First-principles data

compound  space group  case  method  volume [Å³ per atom]
thallium tin triiodide  #148  -  LDA  42
ordered Sc0.25Ga0.25Al0.5N  #65  ε_[100] = -1.2%, uniaxial  PET-OMat-S (machine-learned potential)  10
Nb2Ru  #140  -  PBEsol  17
Hf2GaC  #194  -  r2SCAN  16